Simulation summary

Compound; Symmetry; Case; Method; Bader charge of the Sb atom (defect charge 0) [e]
Ga₇AlAs₈; F4̄3m, cubic; Sb_As, ordered alloy, 16e site, CN = 4 (Ga), mean bond 2.46 Å; DFT (r2SCAN); -0.43